DFT results

Crystal  Symmetry  Functional  Result
LaPt2Ge2  P21/m  r2SCAN  imaginary dielectric function ε2 (interband only) at 3 eV 8.2; imaginary dielectric function ε2 (interband only) at 5 eV 8.6
ScAgGa  P63/mmc  r2SCAN  imaginary dielectric function ε2 (interband only) at 3 eV 11; imaginary dielectric function ε2 (interband only) at 5 eV 8.7
Pd8Y  I4/mmm  r2SCAN  imaginary dielectric function ε2 (interband only) at 0.5 eV 60; imaginary dielectric function ε2 (interband only) at 0.75 eV 48; imaginary dielectric function ε2 (interband only) at 1 eV 40; imaginary dielectric function ε2 (interband only) at 1.25 eV 32; imaginary dielectric function ε2 (interband only) at 1.5 eV 25; imaginary dielectric function ε2 (interband only) at 2 eV 16
Zn13Na  Fm-3c  r2SCAN  imaginary dielectric function ε2 (interband only) at 0.5 eV 15; imaginary dielectric function ε2 (interband only) at 0.75 eV 57; imaginary dielectric function ε2 (interband only) at 1 eV 58; imaginary dielectric function ε2 (interband only) at 1.25 eV 74; imaginary dielectric function ε2 (interband only) at 1.5 eV 74; imaginary dielectric function ε2 (interband only) at 2 eV 37
Ba2Ga3Al5  Ibam  r2SCAN  imaginary dielectric function ε2 (interband only) at 0.5 eV 35; imaginary dielectric function ε2 (interband only) at 0.75 eV 34; imaginary dielectric function ε2 (interband only) at 1 eV 27; imaginary dielectric function ε2 (interband only) at 1.25 eV 24; imaginary dielectric function ε2 (interband only) at 1.5 eV 25; imaginary dielectric function ε2 (interband only) at 2 eV 31
InGd2Ge2  P4/mbm  r2SCAN  imaginary dielectric function ε2 (interband only) at 0.5 eV 30; imaginary dielectric function ε2 (interband only) at 0.75 eV 25; imaginary dielectric function ε2 (interband only) at 1 eV 30; imaginary dielectric function ε2 (interband only) at 1.25 eV 32; imaginary dielectric function ε2 (interband only) at 1.5 eV 30; imaginary dielectric function ε2 (interband only) at 2 eV 19
La6SiP2Te3  C2/m  r²SCAN+rVV10  imaginary dielectric function ε2 (interband only) at 0.5 eV 1.7; imaginary dielectric function ε2 (interband only) at 0.75 eV 1.6; imaginary dielectric function ε2 (interband only) at 1 eV 3.9; imaginary dielectric function ε2 (interband only) at 1.25 eV 5.3; imaginary dielectric function ε2 (interband only) at 1.5 eV 5.5; imaginary dielectric function ε2 (interband only) at 2 eV 3.7
Pd3Te4  C2/m  r2SCAN  imaginary dielectric function ε2 (interband only) at 3 eV 6.4; imaginary dielectric function ε2 (interband only) at 5 eV 5.0
ordered W0.875Mo0.125  R-3m  r2SCAN  imaginary dielectric function ε2 (interband only) at 0.5 eV 18; imaginary dielectric function ε2 (interband only) at 0.75 eV 27; imaginary dielectric function ε2 (interband only) at 1 eV 20; imaginary dielectric function ε2 (interband only) at 1.25 eV 17; imaginary dielectric function ε2 (interband only) at 1.5 eV 19; imaginary dielectric function ε2 (interband only) at 2 eV 26
Ga2Rh3Mg  P-3m1  r2SCAN  imaginary dielectric function ε2 (interband only) at 0.5 eV 36; imaginary dielectric function ε2 (interband only) at 0.75 eV 24; imaginary dielectric function ε2 (interband only) at 1 eV 20; imaginary dielectric function ε2 (interband only) at 1.25 eV 20; imaginary dielectric function ε2 (interband only) at 1.5 eV 22; imaginary dielectric function ε2 (interband only) at 2 eV 17
Pt2CaSi4  Pnma  r2SCAN  imaginary dielectric function ε2 (interband only) at 3 eV 19; imaginary dielectric function ε2 (interband only) at 5 eV 9.6
Al2MgSc  Cmcm  r2SCAN  imaginary dielectric function ε2 (interband only) at 3 eV 18; imaginary dielectric function ε2 (interband only) at 5 eV 8.8